formula & space group & case & method & remark & result & experiment \\
\hline
hexagonal indium mononitride & - & - & DFT-PBE & - & lattice constant a 3.573 Å; lattice constant c 5.777 Å; density 6.699 g/cm³; mean distance to the nearest neighbour 2.179 Å; shortest distance between two atoms 2.179 Å & a = 3.54, c = 5.704 Å (hexagonal), density = 6810 kg/m³ (wurtzite, 300 K) \\
MoSTe & R3m, rhombohedral & two-dimensional structure, number of layers: 1 & DFT-HSE06 & doubtful & electron affinity 4.74 eV & - \\
BiSbTe$_2$Se & R3m, rhombohedral & - & PET-OMat-S+D3(BJ) (machine-learned potential) & - & energy of formation -0.22 eV/atom & - \\
zinc-blende GaAs & F-43m & (110) surface, 6.1 Å film & DFT (LDA) & doubtful: it includes the strain energy of another functional's geometry & surface energy 0.83 J/m2 & surface energy = 0.87 J/m² ((110) face, fracture energy, fracture experiments) \\